Simulation summary

- elementary step BH3* + * → BH2* + H* on Ru(0001): r²SCAN+rVV10//rev-vdW-DF2 (remark: the same calculation in rev-vdW-DF2 missed its lab check) transition-state energy relative to the adsorbed reactant 0.28 eV, transition-state energy relative to the gas-phase reactant -3.06 eV
- the reaction CH3CH2OH* → CH2CH2OH* + H* on Mo(110) precovered with 10.7 F per nm², 1.12 nm² cell: RPBE//rev-vdW-DF2 (remark: the layer has a lower arrangement that the search missed; the layer rearranges into a higher form than its reference, and a lower one may exist) transition-state energy relative to the adsorbed reactant 1.33 eV, reverse barrier height, Eb,rev, from products at infinite separation on the surface 1.12 eV, coverage-induced shift of the transition-state energy from its clean-surface value, both relative to the gas phase 0.09 eV
- the reaction H2* → 2 H* on Rh(111) precovered with 1.3 (Cp) per nm², 1.57 nm² cell: RPBE//rev-vdW-DF2 (remark: it may split as it lands) transition-state energy relative to the adsorbed reactant 0.01 eV